| Formula | Space group | Method | Density ρ [g/cc] | Energy relative to competing phases [meV per atom] | D(E_F) [per eV per atom] |
|---|---|---|---|---|---|
| TmRh2P2 | I4/mmm | r2SCAN | 9.58 | 73 | 0.39 |